{"compound": "TaMgLaSrO6", "space_group": "Pc", "system": "La vacancy (V_La)", "method": "r2SCAN with HSE06 band edges", "transition level above valence band (+3/+2) [eV]": 0.25, "transition level below conduction band (+3/+2) [eV]": 5.55, "transition level above valence band (+2/+1) [eV]": 0.91, "transition level below conduction band (+2/+1) [eV]": 4.89, "transition level above valence band (-2/-3) [eV]": 1.55, "transition level below conduction band (-2/-3) [eV]": 4.25}
{"compound": "SnTiO4", "space_group": "Cm", "system": "Ti vacancy (V_Ti), site 2a at 0 0 0", "method": "r2SCAN with HSE06 band edges", "transition level above valence band (+2/+1) [eV]": 0.35, "transition level below conduction band (+2/+1) [eV]": 3.32, "transition level above valence band (+1/0) [eV]": 1.12, "transition level below conduction band (+1/0) [eV]": 2.55, "transition level above valence band (0/-1) [eV]": 1.21, "transition level below conduction band (0/-1) [eV]": 2.46}
{"compound": "MgCd3Te4", "space_group": "Amm2", "system": "interstitial H", "method": "DD-RSH-CAM", "transition level above valence band (+1/-1) [eV]": 1.32, "transition level below conduction band (+1/-1) [eV]": 1.07}
{"compound": "NaSi", "space_group": "C2/c", "system": "Ga substitutional on Si (Ga_Si), site 8f at 0.06 0.2 0.69", "method": "DD-RSH-CAM", "transition level above valence band (+1/0) [eV]": 0.44, "transition level below conduction band (+1/0) [eV]": 1.40, "transition level above valence band (0/-1) [eV]": 0.80, "transition level below conduction band (0/-1) [eV]": 1.04}
{"compound": "Bi2ErO4Cl", "space_group": "P4/mmm", "system": "O on the Cl site (O_Cl)", "method": "HSE06", "remark": "4f levels left out", "transition level above valence band (+1/0) [eV]": 0.90, "transition level below conduction band (+1/0) [eV]": 1.55, "transition level above valence band (0/-1) [eV]": 0.93, "transition level below conduction band (0/-1) [eV]": 1.51}
{"compound": "Cu2ScInO4", "space_group": "P-3m1", "system": "F on O's site, site 2d at 1/3 2/3 0.09", "method": "HSE06", "remark": "further charges may be stable", "transition level above valence band (+1/0) [eV]": 2.04, "transition level below conduction band (+1/0) [eV]": 0.07}
{"compound": "AuAsOS", "space_group": "P21", "system": "N on S's site, site 2a at 0.22 0.2 0.81", "method": "HSE06", "remark": "further charges may be stable", "transition level above valence band (0/-1) [eV]": 1.20, "transition level below conduction band (0/-1) [eV]": 1.67}
{"compound": "rock-salt AlN", "system": "Ni substitutional on Al (Ni_Al)", "method": "HSE06", "transition level above valence band (+1/0) [eV]": 0.75, "transition level below conduction band (+1/0) [eV]": 5.31, "transition level above valence band (0/-1) [eV]": 0.95, "transition level below conduction band (0/-1) [eV]": 5.11, "transition level above valence band (-1/-2) [eV]": 4.39, "transition level below conduction band (-1/-2) [eV]": 1.67}